compound, space group, case, method, remark, energy of formation [eV/atom], experimental value
rhombohedral Rb2Mn3HfF12, "R-3m, #166", -, PBE+U, -, -3.33, -
tetragonal LaAlGe, "I4_1md, #109", -, PET-OMat-S (machine-learned potential), -, -0.71, -
δ′-NbN, -, P63/mmc before relaxation, DFT (PBE), -, -1.15, NbN (hexagonal): formation enthalpy = -56.8 kcal/mol
NaTlNi2O3, P212121, -, PBE+U, -, -1.05, -
PdSeO4, C2/c, -, TPSS, doubtful: it includes the strain energy of another functional's geometry, -0.43, -
tetragonal SrCuO2, -, -, DFT-LDA, -, -2.01, -
monoclinic SnSi5Ge6, "C2, #5", -, PET-MAD-S 1.6 (machine-learned potential), -, 0.03, -
trigonal ordered Cd0.5Zn0.5S0.75Te0.25, "P3m1, #156", -, DFT-LDA, -, -0.61, -